Compound & Symmetry & System & Functional & Remark & Result \\
\hline
tetragonal TiBaO$_3$ & P4mm, No. 99 & tetragonal perovskite structure, in tension along [110], other stresses relaxed & r2SCAN meta-GGA & in r2SCAN the structure is unstable, or nearly so, even before it's strained & d$_{min}$(Ba–O) at peak stress (neighbor pairs of the unstrained lattice) 2.86 Å; d$_{max}$(Ba–O) at peak stress over pairs that are neighbors at zero strain 4.00 Å; d$_{min}$(Ti–O) at peak stress (neighbor pairs of the unstrained lattice) 1.87 Å; d$_{max}$(Ti–O) at peak stress over pairs that are neighbors at zero strain 2.46 Å \\
gaseous [Ba(OiPr)2]2 & - & - & PBE0-D3(BJ) & - & shortest Ba–O bond distance between the central atom and a ligand 2.300 Å; maximum Ba-O distance between the central atom and its ligands 2.803 Å; partial charge on the central Ba from IAO population analysis 1.89 e; net atomic charge of the central barium atom by Bader partitioning 1.62 e; distance between the two central atoms 3.517 Å \\
gaseous [Ba(OEt)2]2 & - & - & PBE0-D3(BJ) & - & shortest Ba–O bond distance between the central atom and a ligand 2.296 Å; maximum Ba-O distance between the central atom and its ligands 2.808 Å; partial charge on the central Ba from IAO population analysis 1.91 e; net atomic charge of the central barium atom by Bader partitioning 1.62 e; distance between the two central atoms 3.525 Å \\